Simulation summary

Formula & Symmetry & Case & Theory & Result \\
\hline
ordered LiI0.5Cl0.5 & P4/mmm & - & DFT-PBE & maximum phonon frequency at Γ (simulation cell) 308.9 cm^-1 \\
VMoGe4(010) & P2_1/m & 3.4 Å film & DFT-PBE & vacuum work function 4.44 eV \\